DFT results

Within r2SCAN+D3(BJ)+SOC, Zr3S3Se2Te (space group No. 156) (-2.4% biaxial strain in the (0001) plane, other dimensions held) is found to have a near-Fermi-level density of states (DOS, window half-width ≈ 0.2 eV) of 0.183 states/eV per atom, an E(ε) − E(0) of 12.06 meV atom⁻¹ and a mean in-plane stress σ∥ (positive = tensile) of -3.524 GPa.